CsPbBiTe3 [P21/m, monoclinic] was studied in r2SCAN+rVV10, where its band centre from the valence band top (filled shells, Bi 6s) equals -10.62 eV, its electrons per atom (filled shells, Bi 6p) equals 2.5, its electrons per atom (filled shells, Te 5s) equals 1.8, its band centre from the valence band top (filled shells, Te 5s) equals -10.49 eV, its electrons per atom (filled shells, Te 5p) equals 4.5 and its band centre from the valence band top (filled shells, Te 5p) equals -1.89 eV.
Ca3InAs3 [Pnma, orthorhombic] was studied in r2SCAN+rVV10, where its band centre from the valence band top (filled shells, As 4p) equals -1.88 eV.
Within r2SCAN+rVV10, Rb2PbHg2Se4 [C2/m] is found to have a band centre from the valence band top (filled shells, Hg 5d) of -6.76 eV, an electrons per atom (filled shells, Se 4p) of 4.9 and a band centre from the valence band top (filled shells, Se 4p) of -1.87 eV.
Within r²SCAN, La2CuInS5 [Cmc21, orthorhombic] is found to have a band centre from the valence band top (filled shells, In 5s) of -6.90 eV, an electrons per atom (filled shells, In 5p) of 1.5, an electrons per atom (filled shells, S 3p) of 4.7 and a band centre from the valence band top (filled shells, S 3p) of -3.27 eV.
TlAg2IrCl6 [R-3, rhombohedral] was studied in r2SCAN+rVV10, where its band centre from the valence band top (filled shells, Ir 5d) equals -2.37 eV, its electrons per atom (filled shells, Cl 3p) equals 5.4 and its band centre from the valence band top (filled shells, Cl 3p) equals -3.41 eV.
Tl3AgMn2Cl8 [P-3m1, trigonal] was studied in r2SCAN+U+rVV10, where its band centre from the valence band top (filled shells, Mn 3d) equals -3.02 eV, its electrons per atom (filled shells, Cl 3p) equals 5.6 and its band centre from the valence band top (filled shells, Cl 3p) equals -2.62 eV.
K2SnSb2Se6 [P-3, trigonal] was studied in r2SCAN+rVV10, where its band centre from the valence band top (filled shells, Sb 5s) equals -8.39 eV, its electrons per atom (filled shells, Sb 5p) equals 2.6, its electrons per atom (filled shells, Se 4p) equals 4.6 and its band centre from the valence band top (filled shells, Se 4p) equals -2.05 eV.
RbPaCl6 [R-3m, rhombohedral] was studied in r2SCAN+rVV10, where its band centre from the valence band top (filled shells, Cl 3p) equals -1.50 eV.